{"formula": "monoclinic LiLa₂NbO₆", "sg": "P2₁/c", "case": "temperature: 300, mass of: Li, mass: 1.0", "xc": "Boltzmann equation in r2SCAN, with Li's mass set to 1", "orientation-averaged phonon thermal conductivity at 300 K from the Boltzmann transport equation using r²SCAN and a modified mass for one element [W m⁻¹ K⁻¹]": 2.45, "lattice thermal conductivity along the most conductive direction at 300 K (BTE, r2SCAN, atomic mass of one element changed) [W m⁻¹ K⁻¹]": 2.83, "minimum over directions of the lattice thermal conductivity κl at 300 K from r2SCAN Boltzmann transport with mass substitution on one element [W m⁻¹ K⁻¹]": 1.91, "κL,max/κL,min at 300 K (r²SCAN, BTE, mass of one element modified)": 1.48, "mean phonon thermal conductivity of the isotopically pure crystal at 300 K from the Boltzmann transport equation in r2SCAN, with the mass of one element altered [W m⁻¹ K⁻¹]": 2.45, "average phonon linewidth-to-frequency ratio at 300 K from the r2SCAN Boltzmann transport equation with the mass of one element modified [%]": 4.80}
{"formula": "MgBe2Se3", "sg": "Cc", "case": "temperature: 300, mass of: Be, mass: 65.4", "xc": "Boltzmann equation in r2SCAN+rVV10, with Be's mass set to 65.4", "orientation-averaged phonon thermal conductivity at 300 K from the Boltzmann transport equation using r²SCAN and a modified mass for one element [W m⁻¹ K⁻¹]": 12.02, "lattice thermal conductivity along the most conductive direction at 300 K (BTE, r2SCAN, atomic mass of one element changed) [W m⁻¹ K⁻¹]": 12.40, "minimum over directions of the lattice thermal conductivity κl at 300 K from r2SCAN Boltzmann transport with mass substitution on one element [W m⁻¹ K⁻¹]": 11.68, "κL,max/κL,min at 300 K (r²SCAN, BTE, mass of one element modified)": 1.06, "mean phonon thermal conductivity of the isotopically pure crystal at 300 K from the Boltzmann transport equation in r2SCAN, with the mass of one element altered [W m⁻¹ K⁻¹]": 12.34, "average phonon linewidth-to-frequency ratio at 300 K from the r2SCAN Boltzmann transport equation with the mass of one element modified [%]": 0.62}
{"formula": "trigonal Mg₃Se₂S", "sg": "P-3m1", "case": "temperature: 300, mass of: S, mass: 79.0", "xc": "Boltzmann equation in r2SCAN, with S's mass set to 79", "orientation-averaged phonon thermal conductivity at 300 K from the Boltzmann transport equation using r²SCAN and a modified mass for one element [W m⁻¹ K⁻¹]": 6.23, "lattice thermal conductivity along the most conductive direction at 300 K (BTE, r2SCAN, atomic mass of one element changed) [W m⁻¹ K⁻¹]": 6.87, "minimum over directions of the lattice thermal conductivity κl at 300 K from r2SCAN Boltzmann transport with mass substitution on one element [W m⁻¹ K⁻¹]": 5.91, "κL,max/κL,min at 300 K (r²SCAN, BTE, mass of one element modified)": 1.16, "mean phonon thermal conductivity of the isotopically pure crystal at 300 K from the Boltzmann transport equation in r2SCAN, with the mass of one element altered [W m⁻¹ K⁻¹]": 6.38, "average phonon linewidth-to-frequency ratio at 300 K from the r2SCAN Boltzmann transport equation with the mass of one element modified [%]": 3.23}
{"formula": "tetragonal Hg₂SnSe₄", "sg": "I-4", "case": "temperature: 300, grain: 20, mass of: Hg, mass: 89.0", "xc": "Boltzmann equation in r2SCAN+rVV10, with Hg's mass set to 89", "orientation-averaged phonon thermal conductivity at 300 K from the Boltzmann transport equation using r²SCAN and a modified mass for one element [W m⁻¹ K⁻¹]": 1.45, "lattice thermal conductivity along the most conductive direction at 300 K (BTE, r2SCAN, atomic mass of one element changed) [W m⁻¹ K⁻¹]": 1.63, "minimum over directions of the lattice thermal conductivity κl at 300 K from r2SCAN Boltzmann transport with mass substitution on one element [W m⁻¹ K⁻¹]": 1.10, "κL,max/κL,min at 300 K (r²SCAN, BTE, mass of one element modified)": 1.47, "mean phonon thermal conductivity of the isotopically pure crystal at 300 K from the Boltzmann transport equation in r2SCAN, with the mass of one element altered [W m⁻¹ K⁻¹]": 1.47, "average phonon linewidth-to-frequency ratio at 300 K from the r2SCAN Boltzmann transport equation with the mass of one element modified [%]": 3.00}
{"formula": "orthorhombic ZnBeO₂", "sg": "Pna2₁", "case": "temperature: 300, mass of: Be, mass: 65.4", "xc": "Boltzmann equation in r2SCAN, with Be's mass set to 65.4", "orientation-averaged phonon thermal conductivity at 300 K from the Boltzmann transport equation using r²SCAN and a modified mass for one element [W m⁻¹ K⁻¹]": 25.41, "lattice thermal conductivity along the most conductive direction at 300 K (BTE, r2SCAN, atomic mass of one element changed) [W m⁻¹ K⁻¹]": 27.68, "minimum over directions of the lattice thermal conductivity κl at 300 K from r2SCAN Boltzmann transport with mass substitution on one element [W m⁻¹ K⁻¹]": 22.19, "κL,max/κL,min at 300 K (r²SCAN, BTE, mass of one element modified)": 1.25, "mean phonon thermal conductivity of the isotopically pure crystal at 300 K from the Boltzmann transport equation in r2SCAN, with the mass of one element altered [W m⁻¹ K⁻¹]": 26.27, "average phonon linewidth-to-frequency ratio at 300 K from the r2SCAN Boltzmann transport equation with the mass of one element modified [%]": 1.20}
{"formula": "orthorhombic Hg₂BeTe₃", "sg": "Cmc2₁", "case": "temperature: 300, mass of: Hg, mass: 112.4", "xc": "Boltzmann equation in r2SCAN, with Hg's mass set to 112.4", "orientation-averaged phonon thermal conductivity at 300 K from the Boltzmann transport equation using r²SCAN and a modified mass for one element [W m⁻¹ K⁻¹]": 1.05, "lattice thermal conductivity along the most conductive direction at 300 K (BTE, r2SCAN, atomic mass of one element changed) [W m⁻¹ K⁻¹]": 1.17, "minimum over directions of the lattice thermal conductivity κl at 300 K from r2SCAN Boltzmann transport with mass substitution on one element [W m⁻¹ K⁻¹]": 0.93, "κL,max/κL,min at 300 K (r²SCAN, BTE, mass of one element modified)": 1.26, "mean phonon thermal conductivity of the isotopically pure crystal at 300 K from the Boltzmann transport equation in r2SCAN, with the mass of one element altered [W m⁻¹ K⁻¹]": 1.06, "average phonon linewidth-to-frequency ratio at 300 K from the r2SCAN Boltzmann transport equation with the mass of one element modified [%]": 4.35}
{"formula": "Li2InAlTe4", "sg": "I-4", "case": "temperature: 300, mass of: Li, mass: 63.5", "xc": "Boltzmann equation in r2SCAN, with Li's mass set to 63.5", "orientation-averaged phonon thermal conductivity at 300 K from the Boltzmann transport equation using r²SCAN and a modified mass for one element [W m⁻¹ K⁻¹]": 3.20, "lattice thermal conductivity along the most conductive direction at 300 K (BTE, r2SCAN, atomic mass of one element changed) [W m⁻¹ K⁻¹]": 3.72, "minimum over directions of the lattice thermal conductivity κl at 300 K from r2SCAN Boltzmann transport with mass substitution on one element [W m⁻¹ K⁻¹]": 2.94, "κL,max/κL,min at 300 K (r²SCAN, BTE, mass of one element modified)": 1.26, "mean phonon thermal conductivity of the isotopically pure crystal at 300 K from the Boltzmann transport equation in r2SCAN, with the mass of one element altered [W m⁻¹ K⁻¹]": 3.25, "average phonon linewidth-to-frequency ratio at 300 K from the r2SCAN Boltzmann transport equation with the mass of one element modified [%]": 1.35}
{"formula": "cubic CdBe₃Te₄", "sg": "P-43m", "case": "temperature: 300, mass of: Cd, mass: 24.3", "xc": "Boltzmann equation in r2SCAN, with Cd's mass set to 24.3", "orientation-averaged phonon thermal conductivity at 300 K from the Boltzmann transport equation using r²SCAN and a modified mass for one element [W m⁻¹ K⁻¹]": 18.11, "lattice thermal conductivity along the most conductive direction at 300 K (BTE, r2SCAN, atomic mass of one element changed) [W m⁻¹ K⁻¹]": 18.11, "minimum over directions of the lattice thermal conductivity κl at 300 K from r2SCAN Boltzmann transport with mass substitution on one element [W m⁻¹ K⁻¹]": 18.11, "κL,max/κL,min at 300 K (r²SCAN, BTE, mass of one element modified)": 1.00, "mean phonon thermal conductivity of the isotopically pure crystal at 300 K from the Boltzmann transport equation in r2SCAN, with the mass of one element altered [W m⁻¹ K⁻¹]": 20.04, "average phonon linewidth-to-frequency ratio at 300 K from the r2SCAN Boltzmann transport equation with the mass of one element modified [%]": 0.86}
{"formula": "tetragonal Ba₃Hf₂O₇", "sg": "I4/mmm", "case": "temperature: 300, grain: 20, mass of: Hf, mass: 91.2", "xc": "Boltzmann equation in r2SCAN, with Hf's mass set to 91.2", "orientation-averaged phonon thermal conductivity at 300 K from the Boltzmann transport equation using r²SCAN and a modified mass for one element [W m⁻¹ K⁻¹]": 4.19, "lattice thermal conductivity along the most conductive direction at 300 K (BTE, r2SCAN, atomic mass of one element changed) [W m⁻¹ K⁻¹]": 4.97, "minimum over directions of the lattice thermal conductivity κl at 300 K from r2SCAN Boltzmann transport with mass substitution on one element [W m⁻¹ K⁻¹]": 2.63, "κL,max/κL,min at 300 K (r²SCAN, BTE, mass of one element modified)": 1.89, "mean phonon thermal conductivity of the isotopically pure crystal at 300 K from the Boltzmann transport equation in r2SCAN, with the mass of one element altered [W m⁻¹ K⁻¹]": 4.20, "average phonon linewidth-to-frequency ratio at 300 K from the r2SCAN Boltzmann transport equation with the mass of one element modified [%]": 3.01}
{"formula": "tetragonal Li₂EuSiSe₄", "sg": "I-42m", "case": "temperature: 300, mass of: Se, mass: 127.6", "xc": "Boltzmann equation in r2SCAN, with Se's mass set to 127.6", "remark": "without scattering by spins", "orientation-averaged phonon thermal conductivity at 300 K from the Boltzmann transport equation using r²SCAN and a modified mass for one element [W m⁻¹ K⁻¹]": 2.09, "lattice thermal conductivity along the most conductive direction at 300 K (BTE, r2SCAN, atomic mass of one element changed) [W m⁻¹ K⁻¹]": 2.25, "minimum over directions of the lattice thermal conductivity κl at 300 K from r2SCAN Boltzmann transport with mass substitution on one element [W m⁻¹ K⁻¹]": 1.77, "κL,max/κL,min at 300 K (r²SCAN, BTE, mass of one element modified)": 1.27, "mean phonon thermal conductivity of the isotopically pure crystal at 300 K from the Boltzmann transport equation in r2SCAN, with the mass of one element altered [W m⁻¹ K⁻¹]": 2.17, "a-axis lattice thermal conductivity κ_lat at 300 K with mass substitution on one element (r2SCAN, phonon BTE) [W m⁻¹ K⁻¹]": 2.25}
{"formula": "monoclinic AlNbO₄", "case": "temperature: 300, mass of: Nb, mass: 27.0", "xc": "Boltzmann equation in r2SCAN, with Nb's mass set to 27", "orientation-averaged phonon thermal conductivity at 300 K from the Boltzmann transport equation using r²SCAN and a modified mass for one element [W m⁻¹ K⁻¹]": 18.65, "lattice thermal conductivity along the most conductive direction at 300 K (BTE, r2SCAN, atomic mass of one element changed) [W m⁻¹ K⁻¹]": 20.41, "minimum over directions of the lattice thermal conductivity κl at 300 K from r2SCAN Boltzmann transport with mass substitution on one element [W m⁻¹ K⁻¹]": 16.43, "κL,max/κL,min at 300 K (r²SCAN, BTE, mass of one element modified)": 1.24, "mean phonon thermal conductivity of the isotopically pure crystal at 300 K from the Boltzmann transport equation in r2SCAN, with the mass of one element altered [W m⁻¹ K⁻¹]": 18.68, "average phonon linewidth-to-frequency ratio at 300 K from the r2SCAN Boltzmann transport equation with the mass of one element modified [%]": 1.23}
{"formula": "monoclinic Li₄Ca₂MgSi₂N₆", "sg": "C2/m", "case": "temperature: 300, mass of: Si, mass: 72.6", "xc": "Boltzmann equation in r2SCAN, with Si's mass set to 72.6", "orientation-averaged phonon thermal conductivity at 300 K from the Boltzmann transport equation using r²SCAN and a modified mass for one element [W m⁻¹ K⁻¹]": 8.24, "lattice thermal conductivity along the most conductive direction at 300 K (BTE, r2SCAN, atomic mass of one element changed) [W m⁻¹ K⁻¹]": 11.21, "minimum over directions of the lattice thermal conductivity κl at 300 K from r2SCAN Boltzmann transport with mass substitution on one element [W m⁻¹ K⁻¹]": 5.93, "κL,max/κL,min at 300 K (r²SCAN, BTE, mass of one element modified)": 1.89, "mean phonon thermal conductivity of the isotopically pure crystal at 300 K from the Boltzmann transport equation in r2SCAN, with the mass of one element altered [W m⁻¹ K⁻¹]": 8.36, "average phonon linewidth-to-frequency ratio at 300 K from the r2SCAN Boltzmann transport equation with the mass of one element modified [%]": 2.20}